BiCuYb (space group No. 36)
functional: r2SCAN
remark: doubtful
D(E) averaged from about 0.4 eV below to about 0.4 eV above EF: 3.184 states/eV per atom

TcNa4O5 (space group No. 79), substitutional Mg impurity at the Na site, on 1 of 12 sublattice sites
functional: HSE06
remark: doubtful: the cells may be in different spin or electronic states, so their differences needn't come from the stated change
D(E) averaged from about 0.4 eV below to about 0.4 eV above EF: 0.240 states/eV per atom

Mg3MoN4 (space group C2/m), (100) surface, 9.0 Å film
functional: SevenNet-l3i5+D3(BJ) (machine-learned potential)
surface energy γ: 0.78 J/m2

InGaB2P4 (space group Amm2)
functional: r2SCAN
a-axis lattice constant: 3.538 Å
length of lattice vector b: 7.101 Å
unit-cell edge length c: 10.71 Å